| crystal | symmetry | case | functional | remark | result |
|---|---|---|---|---|---|
| zircon lutetium orthovanadate | - | point defect Ag_Lu, 1 in 6 | optB86b-vdW+U | doubtful: the moment doesn't fit the electron count, so bands are partly filled on this k-mesh | net spin magnetic moment per cell 1.862 μB; highest spin magnetic moment among all atomic sites 0.516 μB |
| La2Ir4CuP3 | P-4m2 | Ca substituting for La, 1 in 6 | r2SCAN+D3(BJ)-ATM | doubtful: it includes the strain energy of another functional's geometry | substitution energy E_sub 0.78 eV |
| TbNi₂Ge₂ (100) surface | I4/mmm | 4.0 Å film | HSE03 | doubtful: it includes the strain energy of another functional's geometry | surface energy γ 0.93 J/m2 |
| TaRh₃ (0001) surface | P6₃/mmc | 11.0 Å film | HSE06 | - | theoretical band-gap energy 0.00 eV |
| Ba2GeTe4 | P21/m | - | r2SCAN | - | bulk modulus B0 24 GPa |
| Ca2Pd4InSb3 | P-4m2 | neutral In-on-Sb antisite (4-fold site), 30-atom cell | rev-vdW-DF2 | - | DOS within ~0.4 eV of EF 0.495 states/eV per atom |
| VSbO₅ | C2/c | point defect Bi_Sb, 1 in 4 | HSE06 | doubtful: it includes the strain energy of another functional's geometry | substitution energy E_sub 2.69 eV |
| orthorhombic barium metasilicate | - | - | HSE06 | - | theoretical minimum direct energy gap 6.497 eV |